Computed values

r²SCAN predicts that an O atom (bonded to 1 In, 1 Ga and 2 Zn; 3.57 Å from the defect) at interstitial H (charge -1; as H on metal; nearest metals Zn at 1.7 Å, Zn at 1.7 Å, Ga at 2.8 Å, Zn at 3.4 Å and Ga at 3.5 Å) in amorphous form of InGaZnO4 (remark: not checked against measurements; a learned potential made the glass; usually not the lowest form at this charge; includes a lasting rearrangement of the glass; without the cell's charged background, about 0.2 eV higher per unit of positive charge; with the core hole its sign may differ) has an initial-state O 1s binding-energy shift (relative to its element's mean in the defect-free film) of -0.19 eV and an initial-state O 1s binding-energy shift (relative to the same atom without the defect) of 0.03 eV.